{"compound": "H-covered Ru(0001) (θ = 1 ML, fcc sites)", "system": "C atom (in C12H33HfN4, which has no bond to the surface; bonded to 2 H, N and C; C-N 1.50 Å, C-C 1.51 Å; one of 3 alike) of reacted Hf(NEtMe)4 (turned into C12H33HfN4 (with H from the slab, with no bond to the surface)), adsorbate coverage of 0.63 per nm²", "method": "RPBE ΔSCF on r2SCAN+rVV10 geometries", "remark": "not checked against measurements; other products may be lower; the hole is probably overscreened in this small cell", "core-level C 1s binding-energy shift (relative to C bonded to 2 H, N and C in gaseous Hf(NEtMe)4, after adding the adsorbate-free surface's work function) [eV]": 0.78}
{"compound": "interstitial N at the coincidence interface of Si-terminated CoSi2(111) with N-terminated wurtzite AlN(000-1)", "system": "1 solute per 1.10 nm², 9:13 surface unit cell match, twist angle 13.9°, AlN strain 0.7% and 0.7%", "method": "RPBE", "remark": "the same calculation in r2SCAN missed its lab check; an idealized interface, with no sites tried inside the AlN; the conductor would break within itself first; includes a transfer of charge that parted faces wouldn't have", "Rice-Wang embrittlement energy per solute atom, signed negative for embrittlers and positive for cohesion enhancers, solute ending up on the AlN fracture surface [eV]": -0.04}
{"compound": "bare Si(111) reconstructed 2×2 with adatoms and rest atoms", "system": "surface Si atom (bonded to 3 Si, and to Cl of the adsorbate; 1.3 Å below the adsorbate-free surface's top heavy atom) beside reacted AlMe2Cl (split into CH3AlCl (on Si) and CH3 (on Si)), adsorbate coverage of 0.65 per nm²", "method": "r2SCAN+rVV10", "remark": "the real surface's full reconstruction is left out; other products may be lower", "shortest Si–Si bond [Å]": 2.38, "largest bond length d(Si–Si) [Å]": 2.39, "distance from surface Si to the bonded Cl atom of the adsorbate [Å]": 2.24}
{"compound": "monoclinic HfO2", "space_group": "P21/c", "system": "W on Hf's site next to a vacancy of O, charge -2, spin 1, on the O site with 3 Hf at a mean 2.08 Å, about C1 symmetry, nucleus: O with 3 Hf at 2.05 to 2.12 Å, 3.31 Å from the atom with the most spin", "method": "DD-PBE0 on HSE06 geometries", "remark": "the ground state is unsure", "a_iso(¹⁷O) [MHz]": -4.11, "anisotropic ¹⁷O hyperfine coupling constant b (A∥ = a + 2b) [MHz]": -1.49, "CQ(¹⁷O) [MHz]": -0.53, "local spin population from Voronoi analysis [electrons]": 0.030}
{"compound": "amorphous InGaO_x (In/Ga = 1/5)", "system": "H atom (neighbours Ga at 1.58 Å (which has 3 O), In at 2.17 Å (5 O); nearest O at 2.44 and 2.59 Å) at an O vacancy with one H 3.0 Å away (charge -1; as H on metal; the missing O was bonded to 3 Ga; the metals nearest to the vacant site are Ga at 1.4 Å, Ga at 1.7 Å, Ga at 2.2 Å, Ga at 3.5 Å and Ga at 3.5 Å)", "method": "LAK on r2SCAN geometries", "remark": "such values missed their lab check, which had only other elements; a learned potential made the glass; metals trap two of the electrons, and in HSE06 such forms are almost never as stable as charge +1; includes a lasting rearrangement of the glass", "²H QCC (C_Q) [MHz]": 0.084, "quadrupolar asymmetry parameter ηQ": 0.14}
{"compound": "amorphous In-Ga-Zn oxide (In:Ga:Zn = 10:1:1)", "system": "O atom (bonded to 4 In; 3.51 Å from the defect) at an O vacancy with one H 2.3 Å away (charge -1; as H on metal; the missing O was bonded to 3 In; the metals nearest to the vacant site are In at 1.5 Å, In at 1.9 Å, In at 2.3 Å, In at 3.1 Å and In at 3.5 Å)", "method": "HSE06 on r2SCAN geometries", "remark": "such values missed their lab check; a learned potential made the glass; it may ionize in a larger cell; metals trap two of the electrons, and in HSE06 such forms are almost never as stable as charge +1", "oxygen-17 quadrupolar coupling C_Q [MHz]": 3.34}
{"compound": "Cp ligand loss from Al(CH₃CH(CH₂)CH₃)2(Cp)* to give Al(CH₃CH(CH₂)CH₃)2* and adsorbed Cp on the Al/Ru-terminated (110) surface of RuAl", "method": "harmonic transition-state theory on r2SCAN+rVV10//rev-vdW-DF2", "remark": "the same calculation in rev-vdW-DF2 missed its lab check on barriers; the slab's lower magnetic state isn't used", "log10 of the reverse rate constant in s⁻¹ at 300 °C, per site at unit coverages": 6.4, "log10 of the reaction probability per incident gas molecule at 300 °C": 0.0}
{"compound": "amorphous SiO₂ with 4.1 OH/nm²", "system": "band of the rock of CH2 bonded to C and N (mixed with the rock of CH3 bonded to C; one mode per cell) at the reacting site after the step O-H* + (O)2Hf(NEtMe)2* → (O)3Hf(NEtMe)* + HNEtMe (earlier: Hf(NEtMe)4 binds at O-H and loses NEtMe as HNEtMe, then the grafted group loses NEtMe as HNEtMe to another O-H), simulation cell of 1.5 nm²", "method": "GGA-PBEsol", "remark": "not checked against measurements; one small patch, and a learned potential made the glass; the product may have lower forms; rough, from few k-points", "IR band intensity per simulation cell (sum over both field directions parallel to the surface) [km/mol]": 1.6}